DFT results

NaTmS2O8 (P21/m), (010) surface, 6.9 Å film; r2SCAN meta-GGA; E_vac − E_VBM 7.7 eV
CsRbZn2P2 (P-3m1), (11-20)-oriented surface, slab thickness = 4.1 Å; HLE16; E_vac − E_VBM 3.3 eV
Fr2HgF2Cl2 (I4/mmm), (100) surface, 9.9 Å film; HSE06 hybrid DFT; E_vac − E_VBM 6.4 eV
HfO2 (C2/m), (100) surface, 7.7 Å film; r2SCAN meta-GGA; E_vac − E_VBM 7.3 eV
Sc2InN3 (C2/c), (010)-oriented surface, slab thickness = 14.4 Å; DFT-LDA; E_vac − E_VBM 4.3 eV
InAl3As2Sb2 (R3m), (11-20)-oriented surface, slab thickness = 10.6 Å; r2SCAN meta-GGA; E_vac − E_VBM 5.2 eV
Ag2GeSbS4 (Pmn21), (110) surface, 10.3 Å film; HISS; E_vac − E_VBM 5.7 eV
FrLuSe2 (R-3m), (11-20)-oriented surface, slab thickness = 4.1 Å; r²SCAN+rVV10; E_vac − E_VBM 5.1 eV
Rb2H2Te (C2/c), (010)-oriented surface, slab thickness = 11.8 Å; DFT-LDA; E_vac − E_VBM 3.7 eV
AuGaSe2 (I-42m), (101)-oriented surface, slab thickness = 15.4 Å; HSE06 hybrid DFT; E_vac − E_VBM 6.5 eV
BaMnAs2O8 (C2/m), (100)-oriented surface, slab thickness = 8.1 Å; DFT (PBEsol) (remark: not the ground state); E_vac − E_VBM 6.4 eV
Sn3S2Se4, neutral selenium-on-tin antisite (SeSn) (next to 4 S and 2 Se) in a sheet, 27-site supercell; DFT (PBEsol); E_vac − E_VBM 6.0 eV
ThCr2Si2-type BaRu2As2, (101)-oriented surface, slab thickness = 3.9 Å; DFT (PBEsol); E_vac − E_VBM 4.3 eV
ordered In0.5Ga0.5P (Cm), (010)-oriented surface, slab thickness = 6.0 Å; r²SCAN+SOC; E_vac − E_VBM 5.5 eV
ScAuSnS2Se (Cmcm), (010)-oriented surface, slab thickness = 14.0 Å; vdW-DF2; E_vac − E_VBM 5.3 eV
Li2AgAsS4 (I-42m), (100) surface, 8.3 Å film; GAM; E_vac − E_VBM 5.8 eV